{"formula": "Pt2PdSe6", "sg": "P-31m, no. 162", "case": "2D form, thickness of 2 layers", "xc": "DFT-LDA", "remark": "doubtful: the gap is so narrow that the bands may be crossed or inverted", "calculated band gap [eV]": 0.14}
{"formula": "Y6Al2N", "sg": "Fm-3m", "xc": "HSE06 hybrid DFT", "calculated band gap [eV]": 0.00}
{"formula": "(100) SrPtAgGa2 surface", "sg": "P4/nmm, no. 129", "case": "6.6 Å thin film", "xc": "HSE06 hybrid DFT", "calculated band gap [eV]": 0.00}
{"formula": "(001) Ta2Ti3C5 surface", "sg": "Immm, no. 71", "case": "7.7 Å thin film", "xc": "HSE06 hybrid DFT", "calculated band gap [eV]": 0.00}